Computed values

We ran r2SCAN-L on GaNiMo2 in F-43m and found that its average DOS within approximately ±0.2 eV of the Fermi level is 0.938 states/eV per atom and its mean magnitude of the group velocity on the Fermi surface is 2.696 10⁵ m/s.
We ran hybrid DFT (HSE06) on TiBaP2 in R-3m and found that its average DOS within approximately ±0.2 eV of the Fermi level is 0.144 states/eV per atom, its isotropic shear modulus μ (Hill approximation) is 42.92 GPa, its isotropic Young's modulus in the Voigt–Reuss–Hill (VRH) scheme is 108.3 GPa, its elastic stiffness coefficient c11 is 119.8 GPa, its elastic stiffness coefficient c12 is 39.08 GPa and its elastic stiffness coefficient c13 is 54.70 GPa.